We ran SevenNet-l3i5 (machine-learned potential) on the (0001) Mn1 V2 surface [P-3m1] (7.8 Å film) and found that its surface formation energy is 3.0 J m-2.
When the (110) NaCl-type SrTe surface (9.5 Å film) is calculated with RPBE (remark: doubtful: it includes the strain energy of another functional's geometry), the surface formation energy is 0.5 J m-2.
When the (11-20) Ag1 Al1 surface [P-6m2] (7.4 Å film) is calculated with PBE+D3(BJ) (remark: doubtful: it includes the strain energy of another functional's geometry), the surface formation energy is 1.3 J m-2.
When the (110) zincblende BeTe surface (11.9 Å film) is calculated with LAK (remark: doubtful: it includes the strain energy of another functional's geometry), the surface formation energy is 0.4 J m-2.
When the (10-10) Se1 Ti1 surface [P63/mmc] (8.7 Å film) is calculated with PBEsol, the surface formation energy is 1.1 J m-2.
We ran PBEsol on the (11-20) Cd3 S2 Se1 surface [P-3m1] (5.8 Å film) and found that its surface formation energy is 0.8 J m-2.
When the (001) ordered NiGe0.5Si0.5 surface [P21/m] (17.0 Å film) is calculated with LDA (remark: doubtful: it includes the strain energy of another functional's geometry), the surface formation energy is 1.9 J m-2.
When the (100) ordered Hf0.5Ti0.5O2 surface [Pmn21] (3.9 Å film) is calculated with PBEsol, the surface formation energy is 0.5 J m-2.
We ran PBE on the (001) surface of wolframite-type ScNbO4 [P2/c] (5.1 Å film) (remark: doubtful: it includes the strain energy of another functional's geometry) and found that its surface formation energy is 1.0 J m-2.
We ran r²SCAN+rVV10 on the (010) As1 Fe1 S1 surface [P21/c] (11.2 Å film) (remark: doubtful: it includes the strain energy of another functional's geometry) and found that its surface formation energy is 1.6 J m-2.
We ran PET-MAD-S 1.6 (machine-learned potential) on the (010) surface of HfZr2CN2 [Imm2] (9.2 Å film) and found that its surface formation energy is 1.6 J m-2.
We ran LDA on the (11-20) Ca1 Ge1 Si1 surface [R3m] (5.8 Å film) (remark: doubtful: it includes the strain energy of another functional's geometry) and found that its surface formation energy is 1.0 J m-2.
We ran MACE-MPA-0+D3(BJ) (machine-learned potential) on the (010) Al3 As3 Ga1 Sb1 surface [Cm] (8.1 Å film) and found that its surface formation energy is 0.8 J m-2.
We ran MACE-MPA-0 (machine-learned potential) on the (010) As1 Ni1 P1 surface [Pca21] (11.1 Å film) and found that its surface formation energy is 0.6 J m-2.
When the (100) Cl1 O1 P1 Sb2 surface [P4/nmm] (5.8 Å film) is calculated with PBE (remark: doubtful: it includes the strain energy of another functional's geometry), the surface formation energy is 0.3 J m-2.
We ran r2SCAN on the (100) As1 Li1 Mn1 surface [P4/nmm] (9.6 Å film) (remark: not the ground state; doubtful: it includes the strain energy of another functional's geometry) and found that its surface formation energy is 0.6 J m-2.
When the (11-20) ordered In0.5Ga0.5Te surface [R-3m] (4.2 Å film) is calculated with PW91, the surface formation energy is 0.1 J m-2.
When the (100) perovskite YTiO3 surface (11.4 Å film) is calculated with PBEsol (remark: doubtful: it includes the strain energy of another functional's geometry), the surface formation energy is 1.4 J m-2.
We ran PBE on the (100) surface of CaFe2PAs [I4mm] (5.7 Å film) (remark: doubtful: it includes the strain energy of another functional's geometry) and found that its surface formation energy is 1.8 J m-2.
When the (100) Ge1 Ni2 Y2 surface [Immm] (8.2 Å film) is calculated with PBEsol, the surface formation energy is 1.5 J m-2.
We ran PBE on the (110) Al1 Pd1 Sc1 Zn1 surface [F-43m] (6.8 Å film) and found that its surface formation energy is 1.2 J m-2.
We ran PBEsol on the (100) Mg1 O3 Si1 surface [C2/m] (20.7 Å film) and found that its surface formation energy is 1.1 J m-2.
When the (110) L10 NiMn surface [P4/mmm] (10.2 Å film) is calculated with MACE-MPA-0 (machine-learned potential), the surface formation energy is 1.7 J m-2.
We ran PBEsol on the (11-20) surface of MgZnSSe [R3m] (4.0 Å film) and found that its surface formation energy is 0.4 J m-2.